First-principles data

At the r2SCAN+D3(BJ) level, P substituting for O (site 2 of 3) in NaLi2AsO4 [Pmn21] (1 in 16) shows a calculated widest band gap in the vicinity of the Fermi level of 1.831 eV and a calculated gap between the highest occupied and lowest unoccupied levels of 0.943 eV.
According to HSE06 hybrid DFT, Cl(I) (site 1 of 2) in a sheet of ZrI2 (zirconium iodide) (substituted fraction x = 1/24) has a calculated widest band gap in the vicinity of the Fermi level of 0.874 eV and a calculated gap between the highest occupied and lowest unoccupied levels of 0.874 eV.
At the r2SCAN+D3(BJ) level, Ge(C) in LiScC2O6 [R-3] (substituted fraction x = 1/8) shows a calculated widest band gap in the vicinity of the Fermi level of 3.948 eV and a calculated gap between the highest occupied and lowest unoccupied levels of 3.948 eV.
According to DD-r2SCANH, S(O) in KTlO2 (potassium thallium oxide) [R-3m] (substituted fraction x = 1/26) has a calculated widest band gap in the vicinity of the Fermi level of 2.763 eV and a calculated gap between the highest occupied and lowest unoccupied levels of 2.763 eV.